Calculated properties

BiO2SbSe in Cmmm, orthorhombic; MACE-MPA-0 (machine-learned potential); ΔH_f: -1.0 eV atom⁻¹